Calculated properties

* NbBi2O4Cl3 in P21/m: r2SCAN+rVV10 magnetization M 0.00 μB per atom
* CuCo20Ca2B6 in Fm-3m: DFT-r2SCAN E_f -0.01 eV per atom
* (311)-oriented Al2Ti surface in Cmmm: DFT-r2SCAN γ_surf 1.62 J/m^2
* ordered In0.25Al0.75Sb in Pmn21: DFT-r2SCAN ρ_calc 4.61 g/cc, energy above the lowest-energy combination of other phases 9 meV atom⁻¹, cohesive energy per atom 3.18 eV per atom
* AlFeAc2O6 in Fm-3m: r2SCAN+U bulk modulus K 193 GPa
* Cu5Si in P21: DFT-r2SCAN mean atomic volume 11.7 A^3/atom
* Co5Ge in P-3m1, (10-14) surface: DFT-r2SCAN work function 4.56 eV
* Al5GeP4 in R3m: DFT-r2SCAN E_f -0.54 eV per atom
* AlN in P4/nmm: r2SCAN+rVV10 magnetization M 0.00 μB per atom
* BaSc4Ru4 in Pmmn: DFT-r2SCAN E_f -0.34 eV per atom
* Sn7Hf3O20 in P2/m: DFT-r2SCAN bulk modulus K 212 GPa
* (103)-oriented Pd2RuCo3 surface in P4/mmm: DFT-r2SCAN (remark: on (103), O next to Co, H to Pd) H2O dissociation barrier relative to the adsorbed molecule at the r2SCAN level 0.80 eV, energy barrier for dissociating gaseous H2O on the surface (r²SCAN) 0.18 eV, r2SCAN transition-state energy for H2O dissociation 0.18 eV
* VAl3O6 in P-1: r2SCAN+U mean atomic volume 8.9 A^3/atom
* InCu3Cs2Te4 in C2/c: r2SCAN+rVV10 magnetization M 0.00 μB per atom
* GdGa23B8N32 in P1: DFT-HSE06 theoretical band gap 3.46 eV
* ReWO6 in C2: DFT-r2SCAN E_f -1.93 eV per atom
* In3BO6 in Pnma: DFT-HSE06 theoretical minimum direct band gap 3.35 eV, bandgap calculated with spin–orbit coupling (SOC) 3.20 eV
* (130)-oriented W3BC surface in Cmcm: DFT-r2SCAN γ_surf 2.29 J/m^2
* SnTi5Ag12S18 in C2221: r2SCAN+rVV10 theoretical band gap 0.54 eV
* Y3SbO6 in I213: DFT-HSE06 mean atomic volume 15.1 A^3/atom
* CaScHf3N5 in C2/m, (100) surface: DFT-r2SCAN γ_surf 1.60 J/m^2
* Y14Ag2IrO14I19 in P-1: DFT-r2SCAN mean atomic volume 26.7 A^3/atom
* AlBe4C2N in P3m1: r2SCAN+rVV10 mean atomic volume 7.7 A^3/atom
* SnSi5 in C2/m: r2SCAN+rVV10 E_f 0.06 eV per atom
* Nb2LiS4 in R-3m: r2SCAN+rVV10 shear modulus 33 GPa, Young's modulus of elasticity 84 GPa
* (0001)-oriented NbRbTe2 surface in P63/mmc: DFT-r2SCAN γ_surf 0.40 J/m^2
* MnCuCaO4 in Pmc21: r2SCAN+U shear modulus 63 GPa, Young's modulus of elasticity 167 GPa
* pyrochlore Ce2La2O7: DFT-r2SCAN magnetization M 0.00 μB per atom
* (10-12)-oriented MnGe surface in P63/mmc: DFT-r2SCAN γ_surf 1.26 J/m^2
* AlMg15Si15BAs24P8 in P1: r2SCANh ρ_calc 3.34 g/cc, energy above the lowest-energy combination of other phases 46 meV atom⁻¹
* SnHgCu2Se3S in Cm: r2SCANh theoretical band gap 0.35 eV
* CdZn3O4 in I-42m: r2SCAN+rVV10 E_f -1.53 eV per atom